Formula	Symmetry	System	Theory	Formation energy [eV/atom]	observed
K2Sn2BiAs	Pmc21	-	HSE06	-0.34	-
PaH2	I4/mmm	-	r2SCAN	-0.30	-
KLiSeO3	Cc	-	r2SCAN	-1.59	-
RbMgH3	Pm-3m	-	r2SCAN	-0.33	-
ThPtGe	P63/mmc, no. 194	-	r2SCAN	-1.19	-
Hg2UO4	P2/m	-	r2SCAN+rVV10	-1.97	-
Ca5Ga6Te2	R-3m, no. 166	-	r2SCAN	-0.97	-
SrNb3O6	P-62m	-	r2SCAN	-2.87	-
RbK3BH4	P-4m2	no spin	r2SCAN	-0.28	-
CaBiO2Br	I4mm, no. 107	-	r2SCAN	-2.11	-
NiAsP	Cc, no. 9	-	r2SCAN	-0.28	-
LiAg3Te4	Pnma, no. 62	-	r2SCAN+rVV10	-0.24	-
TaO(PO4)	P21, no. 4	-	r2SCAN	-2.77	-
LiSr2MnH6	R-3m, no. 166	-	r2SCAN+rVV10	-0.52	-
Th3C2N	P-3m1	-	PBEsol	-0.74	-
SrAg4Sb2	R-3m	-	vdW-DF-cx	-0.31	-
LiSbTe2	R-3m	-	r2SCAN+rVV10	-0.50	-
4H-SnSe2	-	-	HSE06+D3	-0.45	SnSe2 (P-3m1): formation enthalpy -124.7 kJ/mol (298 K)
CsBaIrH6	P63mc, no. 186	-	r2SCAN	-0.59	-
RbLiS	P4/nmm, no. 129	-	r2SCAN	-1.39	-
Tl3VO4	P-3, no. 147	-	r2SCAN+rVV10	-1.69	-
SrAu2GeS4	I222, no. 23	-	r2SCAN+rVV10	-0.80	-
La5Pt2	C2/c, no. 15	-	PBEsol	-0.67	-
Na2LiP	F-43m, no. 216	-	r2SCAN	-0.51	-